Computed values

TPSS run on B2 caesium bromide, biaxial ε_∥ = -1.6%, (110) plane finished: effective mass of electrons = 0.32 m₀
mBJ run on H6InGaN2F6 (space group Cm), biaxial ε_∥ = +1%, (001) plane finished: effective mass of electrons = 0.70 m₀
DFT (PBEsol) run on Na2AlH5 (space group P4/mmm), biaxial ε_∥ = +3.6%, (110) plane finished: effective mass of electrons = 0.43 m₀
LAK run on Si2H2Cl4 (space group P2_1/c) (remark: doubtful) finished: effective mass of electrons = 1.86 m₀
DFT-LDA run on HfSn2S5Se (space group Cm), at 1.5 GPa finished: effective mass of electrons = 0.95 m₀
r²SCAN+rVV10 run on C22H12O4 (space group P-1) finished: effective mass of electrons = 2.66 m₀
TM run on Li2AlGaSSe3 (space group P1) finished: effective mass of electrons = 0.32 m₀
WC run on LiSr2AuO4 (space group P4/mmm) finished: effective mass of electrons = 1.03 m₀
DFT (PBEsol) run on ZrTiGe2O8 (space group I-4), biaxial ε_∥ = +2.4%, (001) plane (remark: doubtful) finished: effective mass of electrons = 6.88 m₀
v2-sregTM run on cadmium metatantalate (space group C2/m) (remark: doubtful) finished: effective mass of electrons = 0.96 m₀
DFT-LDA run on KBaP (space group F-43m), biaxial ε_∥ = -2.4%, (110) plane finished: effective mass of electrons = 0.25 m₀
HSE06 hybrid DFT run on chalcopyrite copper aluminum selenide, biaxial ε_∥ = -1.5%, (100) plane finished: effective mass of electrons = 0.16 m₀
HSE06+D3(BJ) run on C13H10N4O5 (space group C2), at 0.5 GPa (remark: doubtful: the k-points may have missed a band edge, or a crossing of bands) finished: effective mass of electrons = 3.65 m₀
DFT (PBEsol) run on CsRbBr2Cl4 (space group R-3m) finished: effective mass of electrons = 0.95 m₀
SCAN run on Tl2SeCl4Br2 (space group I4/mmm), -1.5% biaxial strain in the (001) plane finished: effective mass of electrons = 0.58 m₀
HSE06 hybrid DFT run on AuAl2S3I (space group Cm) finished: effective mass of electrons = 0.23 m₀
HSE06 hybrid DFT run on Cs2InCl5 (space group P4/mmm) finished: effective mass of electrons = 0.62 m₀
r2SCAN meta-GGA run on Zr2Pd2InAs (space group I-42d) (remark: doubtful) finished: effective mass of electrons = 0.53 m₀
MS2 run on BeAg2GeS4 (space group I-4) finished: effective mass of electrons = 0.23 m₀
GLLB-SC run on Na2SnBrI3 (space group I4mm) finished: effective mass of electrons = 0.19 m₀
r²SCAN+D3(BJ)-ATM run on LiLa2TaO6 (space group P2_1/c), at 12 GPa finished: effective mass of electrons = 1.70 m₀
LAK run on AsInS2 (space group R3m) finished: effective mass of electrons = 0.43 m₀
r²SCAN+rVV10 run on RbK2Cu3P2 (space group R-3m), under uniaxial strain of +0.75% in the [11-20] direction (remark: doubtful) finished: effective mass of electrons = 0.39 m₀
r2SCAN meta-GGA run on Zn2TaN3 (space group C2/m) finished: effective mass of electrons = 0.65 m₀